Q: What does vdW-DF-C09 give for the (100) surface of Ta4NbC5 [C2/m] (13.7 Å film)?
A: The WF is 4.1 eV.

Task: estimate the r²SCAN result for the (001) surface of Pt2Mo-type VNi2 [Immm] (18.8 Å film).
Answer: WF 5.0 eV

Q: What does r2SCAN+SOC give for the (100) surface of alpha-ThSi2-type LaSi2 [I41/amd] (6.4 Å film)?
A: The WF is 3.5 eV.

Task: estimate the RPBE result for a (100) slab of tetragonal ordered Sn<sub>0.5</sub>Si<sub>0.5</sub> [I-4m2] (16.1 Å thick film).
Answer: WF 3.9 eV

Q: What does LDA give for a (111) slab of cubic Pt<sub>3</sub>Hg [Pm-3m] (11.6 Å thick film)?
A: The WF is 5.6 eV.

Q: What does PBEsol give for a (10-10) slab of rhombohedral CdAl [R-3m] (4.3 Å thick film)?
A: The WF is 4.2 eV.

Task: estimate the r2SCAN+rVV10 result for the (001) surface of Pt2GeSi [P21/c] (7.3 Å film).
Answer: WF 4.9 eV

Task: estimate the PBE result for the (001) surface of C49 TiSi2 [Cmcm] (3.6 Å film).
Answer: WF 4.3 eV
In experiments on TiSi2 (Fddd), the work function is 3.95 eV.

Task: estimate the AM05 result for a (001) slab of cubic CdSe [Fm-3m] (8.5 Å thick film).
Answer: WF 4.9 eV

Task: estimate the PBE result for a (11-20) slab of hexagonal HfMoN<sub>2</sub> [P-6m2] (3.6 Å thick film).
Answer: WF 3.2 eV

Q: What does PBEsol give for a (001) slab of naquite (FeSi) (6.6 Å thick film) (remark: doubtful)?
A: The WF is 4.7 eV.

Task: estimate the PBEsol result for a (0001) slab of trigonal CoIr<sub>2</sub> [P-3m1] (12.7 Å thick film).
Answer: WF 5.6 eV

Q: What does PBEsol give for a (110) film of Ti2HgSn (about 7 Å thick ({101} on the underlying tetragonal axes))?
A: The WF is 4.3 eV.

Q: What does r²SCAN give for a Bi<sub>Sn</sub> center in a sheet of PtZrSnSe<sub>6</sub> (substituted fraction x = 1/4)?
A: The WF is 5.9 eV.

Q: What does PBE give for a (001) slab of rutile VO<sub>2</sub> [P4<sub>2</sub>/mnm] (5.7 Å thick film)?
A: The WF is 4.8 eV.
Experimentally, VO2 (P21/c) has a work function of 4.81 eV.

Q: What does PBE give for the (110) surface of fcc Ca [Fm-3m] (13.5 Å film)?
A: The WF is 2.8 eV.
As measured, Ca (Fm-3m) has a work function of 2.76 eV (mean of literature values).

Task: estimate the r²SCAN result for a (11-20) slab of trigonal NiTeSe [P3m1] (9.3 Å thick film).
Answer: WF 4.9 eV

Q: What does PBE give for a (110) slab of tetragonal TiNi<sub>2</sub>AuZn<sub>2</sub> [P4mm] (4.2 Å thick film)?
A: The WF is 4.3 eV.

Task: estimate the PBE result for a (010) slab of orthorhombic ordered NiSi<sub>0.5</sub>Ge<sub>0.5</sub> [Pmc2<sub>1</sub>] (11.3 Å thick film).
Answer: WF 4.1 eV

Task: estimate the r²SCAN result for a (001) slab of CrB-type CaSi [Cmcm] (3.9 Å thick film).
Answer: WF 2.8 eV

Q: What does PBE give for a (110) slab of monoclinic Ni<sub>3</sub>Ga<sub>4</sub> [C2/m] (10.9 Å thick film)?
A: The WF is 4.3 eV.

Q: What does vdW-DF-C09 give for the (100) surface of ZrTiPt2Si2 [Pmn21] (7.7 Å film)?
A: The WF is 4.3 eV.

Task: estimate the PBE result for the (010) surface of Ti5Nb [Cm] (4.3 Å film).
Answer: WF 3.4 eV

Task: estimate the PBE result for a (11-20) slab of hexagonal ordered Hf<sub>0.5</sub>Zr<sub>0.5</sub>N [P-6m2] (9.4 Å thick film).
Answer: WF 3.8 eV

Q: What does r2SCAN+rVV10 give for the (100) surface of LiFeP [P4/nmm] (3.6 Å film) (remark: doubtful)?
A: The WF is 4.0 eV.

Task: estimate the vdW-DF-cx result for a (11-20) slab of rhombohedral ordered Zr<sub>0.5</sub>Ti<sub>0.5</sub>N [R-3m] (9.3 Å thick film).
Answer: WF 2.9 eV

Q: What does PBE give for a (110) slab of orthorhombic Co<sub>3</sub>NiB<sub>2</sub> [Fmm2] (3.6 Å thick film)?
A: The WF is 4.6 eV.

Task: estimate the LDA result for a (010) slab of marcasite-type FeP<sub>2</sub> (14.0 Å thick film) (remark: doubtful).
Answer: WF 5.4 eV

Task: estimate the WC result for a S<sub>P</sub> center in a sheet of AgBiPCl (+1% in-plane biaxial strain, 25% S doping) (remark: doubtful).
Answer: WF 4.0 eV

Task: estimate the PBE result for a film with its surfaces parallel to the (001) planes of PdAu<sub>2</sub> (ca. 12 Å thick, outermost gold exchanged for copper).
Answer: WF 4.4 eV

Q: What does PBE give for a (0001) film of Ag (about 12 Å thick, with Ge for the outermost Ag)?
A: The WF is 4.2 eV.

Task: estimate the PBEsol result for the (100) surface of W2Mo3 [C2/m] (19.2 Å film).
Answer: WF 4.2 eV